First-principles data

Q: What does ωB97M-V//r2SCAN+rVV10 give for the reaction O-H* + HfCl4 → O-HfCl3* + HCl at a full inhibitor layer of 3-hexyne (bound by hexyne + H* → C6H11*; 2.5 per nm²) on amorphous HfO2 with 6.7 OH/nm² (A = 1.19 nm² per cell) (remark: not checked against measurements; includes a rearrangement of the surface; one patch of a glass that a learned potential made)?
A: The ETS − E(separated reactants) is -0.62 eV, the Ea from the adsorbed state is 1.38 eV, the ΔETS = ETS(with inhibitor) − ETS(without inhibitor), best site on each surface is 0.99 eV, the ΔE_rxn (separated reactants → adsorbed products) is -0.72 eV and the reaction energy between isolated reactants and isolated products is -0.47 eV.

Task: estimate the r2SCAN + transition-state theory result for hydrogen interstitial (H_i) in amorphous In-Zn oxide with In:Zn = 1:5 (model 4 (150 atoms/cell)) (remark: a learned potential made the glass; the activation energy is too high, to judge by measurements).
Answer: base-10 logarithm of the defect diffusivity in cm²/s at 100 °C in the +1 charge state -16.1, base-10 logarithm of the defect diffusivity in cm²/s at 200 °C in the +1 charge state -13.3, base-10 logarithm of the defect diffusivity in cm²/s at 300 °C in the +1 charge state -11.5 and base-10 logarithm of the defect diffusivity in cm²/s at 400 °C in the +1 charge state -10.3

Q: What does PBE0-D3(BJ) give for the gas-phase reaction Ba(NEtMe)2 → BaH(NEtMe) + MeN=CHMe?
A: The magnitude of the imaginary frequency at the transition state is 116 1/cm, the internuclear distance of the partially broken C-H bond in the activated complex is 2.610 Å, the internuclear distance of the partially broken Ba-N bond in the activated complex is 2.757 Å and the forming Ba-H bond length in the transition state is 2.344 Å.

Q: What does DFT-HSE06 give for polar orthorhombic (Pca21) ZrO2 with Gd on 12.5% of the cation sites, Ge on 6.25% of the cation sites and compensating vacancies on 3.12% of the O sites (stress-free, one quasi-random Zr26Gd4Ge2O62 cell) (remark: not checked against measurements; the polar phase is strongly distorted; 4f levels left out)?
A: The calculated bandgap energy (counting any defect levels) is 5.40 eV.

Task: estimate the PBE0-D3(BJ)//ωB97X-D3(BJ) result for gaseous Hf(NCO)⁻ (triplet, anion of: (isocyanato)hafnium) (remark: the singlet is spin-contaminated, so the true gap is probably about twice this).
Answer: singlet energy relative to the triplet (without ZPE) 0.18 eV

Q: What does B2GP-PLYP-D3(BJ)//ωB97X-D3(BJ) give for the gas-phase ion-pair dissociation e⁻ + SiCl3(NH3) → SiCl2(NH3)⁺ + Cl⁻ + e⁻ (remark: not checked against measurements)?
A: The thermochemical onset at 0 K is 6.44 eV.

Task: estimate the PBEsol on r2SCAN+rVV10 geometries result for an m-HfO2 (001) slab in vacuum (P21/c, 6 cation layers) (2×1 cell, bare, doped with 1 La for Hf and 1 interstitial H per 53 Å² cell, dopants in the middle layers) (remark: not checked against measurements).
Answer: solution energy relative to hexagonal La2O3, H2O and monoclinic HfO2 0.932 eV per La and magnitude of the change in the vacuum-level step ΔE_vac due to doping 0.21 eV

Task: estimate the HISS result for substitutional F on the C site (F_C) in 4H-SiC [P6_3mc, No. 186] (at the k site of the C sublattice, magnetization 0 μB (charge state +3) and 1 μB (charge state +2), metastable geometry in charge state +3) (remark: one charge is never the lowest (negative U); such values missed their lab check).
Answer: spectral width of the emission at T = 0 K (e⁻ capture, initial q = +3) 0.27 eV and emission bandwidth at 0 K for hole capture by a center of charge +2 0.42 eV

Q: What does RPBE//rev-vdW-DF2 give for SiHI2* → SiI2* + H* on the Si-terminated tetragonal MoSi2(112) surface (remark: not checked against measurements; a pose with a barely broken bond is lower)?
A: The ΔE of reaction with adsorbates at infinite separation is -0.21 eV.

Q: What does RPBE on r2SCAN+rVV10 geometries give for a shorted MFM capacitor with a Pca21 Hf0.5Zr0.5O2(001) ferroelectric layer and SrVO3(001) electrodes (SrO termination) (8 cation planes thick, ordered alloy, cubic perovskite SrVO3 strained to fit the film, abrupt single-domain model, polarization counted from cubic fluorite) (remark: the same calculation in r2SCAN+rVV10 missed its lab check; the electrode is strained by up to 6.8%; sensitive to spin; includes any change in the interface's bonding)?
A: The change in electron barrier height on polarisation reversal (pointing away from the electrode minus towards it) is -0.37 eV.

Task: estimate the CCSD(T)//ωB97X-D3(BJ) result for the gas-phase dissociative ionization e⁻ + PH2(OMe) → PH2⁺ + OCH3 + 2 e⁻ (remark: not checked against measurements).
Answer: thermochemical onset at 0 K 13.17 eV

Q: What does HSE06 on r2SCAN geometries give for a Ga atom (bonded to 4 O; 3.93 Å from the defect) at an O vacancy holding one H (charge -1; as H on metal; the missing O was bonded to 1 In and 2 Zn; nearest metals Zn at 1.9 Å, In at 2.2 Å, Zn at 2.4 Å, Ga at 3.0 Å and Zn at 3.5 Å) in amorphous InGaZnO4 (remark: such values missed their lab check; a learned potential made the glass; metals trap two of the electrons, and in HSE06 such forms are almost never as stable as charge +1; the sign means little, as η is near 1)?
A: The quadrupole interaction constant C_Q of the ⁷¹Ga nucleus is -7.3 MHz.